First-principles data

A surface Cu atom (bonded to 9 Cu, and to Pt of the adsorbate; 0.1 Å above the adsorbate-free surface's top heavy atom; one of 3 alike) beside the adsorbed product of the step Pt(MeCp)Me3 → Pt(MeCp)Me2* + Me* on bare Cu(111) slab (surface coverage 1.14 nm⁻²) was studied in r²SCAN ΔSCF on r²SCAN+rVV10 geometries (remark: its lab check passed, but had no case like this; the product may have lower forms), where its core-level Cu 2p3/2 binding energy (from the Fermi level, calibrated to one measured line) equals 932.50 eV, its core-level Cu 2p3/2 binding-energy shift (relative to the substrate's own line) equals -0.31 eV, its initial-state part of the Cu 2p3/2 shift (relative to the substrate's own line) equals -0.36 eV and its final-state (screening) part of the Cu 2p3/2 shift (relative to the substrate's own line) equals 0.05 eV.

Within HSE06 ΔSCF on r²SCAN+rVV10 geometries, a surface Cu atom (bonded to O, and to Cl of the adsorbate; 0.7 Å below the adsorbate-free surface's top heavy atom; Cu-O 1.88 Å, Cu-adsorbate Cl 2.23 Å) beside reacted Si(nPr)Cl3 (split into C3H7Cl2Si (on Cu and O) and Cl (on Cu)) on Cu2O(111) (clean surface) (surface coverage 0.81 nm⁻²) (remark: its lab check passed, but had no case like this; another termination may be more stable; the surface is metastable, as it has a lower form; includes a rearrangement of the slab; its calibration, in a metal, may not carry over; other products may be lower; less sure for a transition metal in a compound) is found to have a core-level Cu 2p3/2 binding energy (from the vacuum level of the adsorbate-free surface, calibrated to one measured line) of 937.92 eV.